Computed values

- Y2NiCoO6 (R-3): r²SCAN T_Curie 259 K, T_ord (mean field) 374 K, Weiss constant θ 356 K, magnon band width 278 meV, stiffness constant D in the magnon dispersion E = Dq² 258 meV Å², exchange stiffness 2.9 pJ/m
- BaAgAuTe2 (Cmme): r²SCAN+rVV10 EFG tensor eigenvalue Vzz for Au -35.8 ×10²¹ V/m², EFG asymmetry (Au) 0.51, magnitude of the Au quadrupole coupling constant 473 MHz, highest NQR transition frequency for Au 247 MHz
- AcIrAsO (P4/nmm): r²SCAN EFG tensor eigenvalue Vzz for Ir -1.06 ×10²¹ V/m², EFG asymmetry (Ir) 0.00, magnitude of the Ir quadrupole coupling constant 20.8 MHz, highest NQR transition frequency for Ir 10.4 MHz
- TiVMnCo (P4mm): r²SCAN + SOC orbital moment μL of Mn for spins parallel to the a axis 0.006 μ_B
- CaAlH5 (P21/c), electrons: HSE06 + SOC Seebeck coefficient (1e+21 cm⁻³ doping, 300 K) -15 μV K⁻¹
- Ruddlesden–Popper Nd2Ti2O5S2: HSE06 intrinsic carrier concentration at 900 K 6.7e+14 per cm³
- NiGaS2 (I2_12_12_1): r²SCAN rms atomic displacement of nickel per Cartesian direction at 0 K 0.049 angstrom, rms atomic displacement of gallium per Cartesian direction at 0 K 0.044 angstrom, rms atomic displacement of sulfur per Cartesian direction at 0 K 0.049 angstrom
- TiMn (Fd-3m): r²SCAN Mn–Mn nearest-neighbor distance 2.76 angstrom, Ti–Ti nearest-neighbor distance 2.76 angstrom
- CaAgBi (P6_3mc): GW (G₀W₀@HSE06) calculated minimum direct band gap 0.18 eV
- Fe3Si (100) [Fm-3m] covered by NbAs (001) [I4_1md]: r²SCAN+rVV10 (remark: the work of separation and contact potential missed their lab checks) interfacial work of separation 2.83 J m⁻², CPD 0.25 eV
- FePd6Te (P4/mmm): r²SCAN + SOC orbital magnetic moment of iron with spins along c 0.046 μ_B, orbital moment μL of Fe for spins parallel to the a axis 0.059 μ_B
- MgRuSbO6 (P42nm): r²SCAN + SOC MCA constant -1.98 MJ/m³, MAE -1.2 meV per magnetic atom
- ordered In3.75Ga0.25Sn (P4/mmm): r²SCAN hull distance 74 meV atom⁻¹
- Ba2Pd3PtGa4 (P-4m2): r²SCAN EFG tensor eigenvalue Vzz for Pt 17.5 ×10²¹ V/m², EFG asymmetry (Pt) 0.00
- CaPtAu2 (P4/mmm), Au-197 Moessbauer spectrometry: r²SCAN quadrupolar splitting for Au 2.04 mm/s, EFG tensor eigenvalue Vzz for Au 17.1 ×10²¹ V/m², EFG asymmetry (Au) 0.88
- CaBi (P6_3/mmc): r²SCAN+rVV10 VLT (10 nm film) 59 %